Simulation summary

Calculations on ilmenite-type zinc metastannate (R-3) (+1% (10-10) biaxial strain, out-of-plane dimension fixed) with GGA-PBEsol yield an energy relative to the unstrained cell of 2.128 meV/atom and a mean in-plane stress, positive in tension of 3.349 GPa.